Task: estimate the r²SCAN+rVV10 result for Tl$_{2}$ErBiS$_{4}$ (P2/m).
Answer: Bader volume averaged over Tl sites 29.3 Å^3, Bader volume averaged over Er sites 15.1 Å^3, Bader volume averaged over Bi sites 21.6 Å^3 and Bader volume averaged over S sites 28.2 Å^3

Task: estimate the DFT (r2SCAN) result for Mg$_{3}$Ga$_{2}$Sn$_{2}$ (C2/m).
Answer: Bader volume averaged over Mg sites 7.6 Å^3, Bader volume averaged over Ga sites 27.7 Å^3 and Bader volume averaged over Sn sites 42.1 Å^3

Q: What does DFT (r2SCAN) give for RhAuBi2 (P-3m1)?
A: The Bader volume averaged over Rh sites is 19.2 Å^3, the Bader volume averaged over Au sites is 24.1 Å^3 and the Bader volume averaged over Bi sites is 25.3 Å^3.

Q: What does DFT (r2SCAN) give for Ba$_{2}$CaMg$_{9}$ (R$\bar{3}$m)?
A: The Bader volume averaged over Ba sites is 33.1 Å^3, the Bader volume averaged over Ca sites is 19.6 Å^3 and the Bader volume averaged over Mg sites is 30.9 Å^3.

Task: estimate the DFT (r2SCAN) result for NaLi$_{2}$SbCl$_{6}$ (R3).
Answer: Bader volume averaged over Na sites 9.6 Å^3, Bader volume averaged over Li sites 3.8 Å^3, Bader volume averaged over Sb sites 19.4 Å^3 and Bader volume averaged over Cl sites 32.5 Å^3

Task: estimate the r²SCAN+rVV10 result for CuC$_{4}$N$_{10}$H$_{10}$Br$_{2}$ (P$\bar{1}$).
Answer: Bader volume averaged over Cu sites 11.3 Å^3, Bader volume averaged over C sites 7.4 Å^3, Bader volume averaged over N sites 12.3 Å^3, Bader volume averaged over H sites 4.9 Å^3 and Bader volume averaged over Br sites 35.5 Å^3

Q: What does DFT (r2SCAN) give for LaMgCu2 (Pmmn)?
A: The Bader volume averaged over La sites is 24.2 Å^3, the Bader volume averaged over Mg sites is 9.1 Å^3 and the Bader volume averaged over Cu sites is 25.0 Å^3.

Q: What does DFT (r2SCAN) give for BaSrGa$_{2}$Ge$_{2}$ (P6$_{3}$/mmc)?
A: The Bader volume averaged over Ba sites is 29.0 Å^3, the Bader volume averaged over Sr sites is 20.1 Å^3, the Bader volume averaged over Ga sites is 24.4 Å^3 and the Bader volume averaged over Ge sites is 30.0 Å^3.

Task: estimate the DFT (r2SCAN) result for La$_{3}$Pt$_{2}$Cu$_{4}$ (C2/m).
Answer: Bader volume averaged over La sites 21.7 Å^3, Bader volume averaged over Pt sites 27.0 Å^3 and Bader volume averaged over Cu sites 18.1 Å^3

Task: estimate the r²SCAN+rVV10 result for Na$_{2}$UPo$_{3}$ (C2/m).
Answer: Bader volume averaged over Na sites 10.4 Å^3, Bader volume averaged over U sites 24.2 Å^3 and Bader volume averaged over Po sites 53.3 Å^3

Q: What does DFT (r2SCAN) give for ZrPdAuGa (F$\bar{4}$3m)?
A: The Bader volume averaged over Zr sites is 13.1 Å^3, the Bader volume averaged over Pd sites is 19.3 Å^3, the Bader volume averaged over Au sites is 21.9 Å^3 and the Bader volume averaged over Ga sites is 14.8 Å^3.

Task: estimate the r²SCAN+rVV10 result for Ac$_{2}$GeBr$_{2}$ (R$\bar{3}$m).
Answer: Bader volume averaged over Ac sites 28.0 Å^3, Bader volume averaged over Ge sites 41.0 Å^3 and Bader volume averaged over Br sites 42.5 Å^3